* rhombohedral Sc3Ni2 in No. 148, (11-26) surface, spin-restricted: r2SCAN work function φ 3.49 eV
* rhombohedral Ti2V2C3 in No. 166, (10-17) surface: r2SCAN work function φ 4.39 eV
* orthorhombic Pd9Si2 in No. 62, (001) surface: r2SCAN work function φ 4.63 eV
* hexagonal CaAg2Al3 in No. 191, (11-21) surface: r2SCAN work function φ 4.07 eV
* Lu3Si4 in Immm, (112) surface: r2SCAN work function φ 3.97 eV
* Ni4Ge3Si in P21/m, (001) surface, no spin: r2SCAN work function φ 4.54 eV
* orthorhombic YNiZn in No. 62, (210) surface, spin-restricted: r2SCAN work function φ 3.56 eV
* orthorhombic Y2CoSn6 in No. 65, (041) surface, spin-restricted: r2SCAN work function φ 3.95 eV